At the PBEsol level, the band of the antisymmetric Hf-O stretch of O bonded to two Hf (mixed with the skeletal bend at Hf bonded to seven O; one mode per cell) at the reacting site before the step (O)2HfCl2* + H2O → (O)2HfCl(OH)* + HCl (earlier: HfCl4 binds at O-H and loses Cl as HCl, then the grafted group loses Cl as HCl to another O-H) on hydroxylated monoclinic HfO2(-111), with 2.3 terminal OH and 2.3 bridging OH per nm² (1.3 nm² cell) (remark: not checked against measurements; rough, from few k-points) shows an infrared intensity (per cell, summed over both in-plane directions) of 410 km/mol.
According to optB88-vdW//r2SCAN+rVV10, the reaction C2H3O2* → C2H3O* + O* at a full inhibitor layer of acetic acid (bound by AcOH → C2H3O2* + ½ H2; 6.7 per nm²) on pristine Cu(111) (slab cell with a surface area of 1.48 nm²) (remark: r2SCAN+rVV10 missed its lab check on layers' densities and losses) has an activation barrier of 2.38 eV.
At the HSE06 level, P substituting for Ga in zincblende GaAs (charge +1, spin 1/2, about C3v symmetry, nucleus: As with 4 Ga at 2.45 to 2.46 Å, 3.99 Å from the atom with the most spin, mean of 6 alike) shows a quadrupole coupling eQVzz/h of ⁷⁵As of 9.59 MHz, a field-gradient asymmetry η of 0.79, a net spin on the atom (in its Voronoi cell) of 0.012 electrons, a net s spin on the atom (in its PAW sphere) of 0.002 electrons and a net p spin on the atom (in its PAW sphere) of 0.004 electrons.
At the HSE06 on r2SCAN geometries level, an O atom (bonded to 2 In, 1 Ga and 1 Zn; 3.03 Å from the defect) at interstitial H (charge +1; as a hydroxyl; nearest metals Ga at 2.3 Å, Ga at 2.5 Å, Ga at 2.6 Å, In at 2.7 Å and In at 3.5 Å) in amorphous multicomponent oxide with In, Ga and Zn cations in a mole ratio of 2:2:1 (remark: such values missed their lab check; a learned potential made the glass; includes a lasting rearrangement of the glass) shows a quadrupole coupling C_Q of ¹⁷O of -3.40 MHz.
According to r2SCAN, N_O in low-density a-InGaZnO4 (4.75 g/cm³) (on the O site with neighbors Ga (1.84 Å), Ga (2.02 Å), In (2.25 Å) and Zn (2.35 Å) in the pristine host) (remark: a learned potential made the glass; not checked against measurements, and a related check on crystals missed; one site in one model) has a reaction energy of filling the O vacancy (negative if favourable) (from ½N2, charge 0 when empty and -1 when filled, Fermi level at the conduction band minimum) of -0.27 eV.
At the HSE06 level, the O-site F dopant in amorphous InGaZnO (In/Ga/Zn = 1/3/2) (averaged over sites, E_F = CBM, ½F2 and ½O2 references) (remark: a learned potential made the glass; not checked against measurements; some of its traps are shallow in r2SCAN, and may ionise in a larger cell) shows a formation energy (charge -1) of 0.46 eV.
According to r2SCAN, antipolar Pbca-Hf0.5Zr0.5O2 with 6.25% of the host cations replaced by germanium (σ = 0, single SQS configuration, Hf15Zr15Ge2O64) (remark: not checked against measurements) has a shortest edge of the pseudocubic cell of 5.019 Å, a middle edge of the pseudocubic cell of 5.066 Å and a longest edge of the pseudocubic cell of 5.218 Å.
At the scalar-relativistic Hartree-Fock level, a free pair of neutral selenium and bismuth atoms (most stable electronic state found, E = 0 for the dissociated atoms) (remark: not checked against measurements) shows an interaction energy (0.35 Å apart) of 9697.1 eV, an interaction energy (0.4 Å apart) of 6710.7 eV, an interaction energy (0.45 Å apart) of 4740.1 eV, an interaction energy (0.5 Å apart) of 3380.1 eV, an interaction energy (0.6 Å apart) of 1827.3 eV and an interaction energy (0.7 Å apart) of 1069.5 eV.
According to r2SCAN+rVV10, the reaction Hthd → thd* + H* (by O-H scission, opening one of the surface's Si-O bonds; Hthd = 2,2,6,6-tetramethyl-3,5-heptanedione (enol)) on amorphous SiO2 with 4.1×10¹⁴ OH/cm² (slab cell with a surface area of 1.45 nm²) (remark: this method missed its lab check on barriers; one patch of a glass that a learned potential made; the slab has a lower form) has an activation barrier (from the adsorbed state) of 1.38 eV and a transition-state energy (relative to the separated reactants) of 0.12 eV.
According to HSE06 on r2SCAN+rVV10 geometries, the P21/c monoclinic phase of Hf0.5Zr0.5O2 with Si dopants occupying 6.25% of cation sites (σ = 0, single SQS configuration, Hf15Zr15Si2O64) (remark: not checked against measurements) has an energy relative to the polar Pca21 phase of -60.5 meV per formula unit.
According to HSE06 + Boltzmann transport with a constant mean free path, pyrite-type CuSe2 (relaxed using the r2SCAN functional) (remark: the same calculation in r2SCAN missed its lab check) has an ordinary weak-field Hall coefficient at 295 K (negative if electron-like) of 2.11 ×10⁻¹⁰ m³/C.
At the rev-vdW-DF2 level, Pt substituting for one Ru atom 2.3 Å beneath the stepped Ru(10-15) surface shows a height of Pt above the clean surface's top atoms of -2.31 Å, a displacement of Pt from the lattice site of 0.03 Å, a distance from Pt to the nearest Ru of 2.61 Å, a Bader charge of Pt of -0.43 e and a largest displacement of a host atom of 0.06 Å.